We ran DFT (r2SCAN) on Ti<sub>4</sub>ScNd<sub>3</sub>O<sub>14</sub> in R-3m, #166 and found that its volumetric mass density is 5.59 g/cm^3.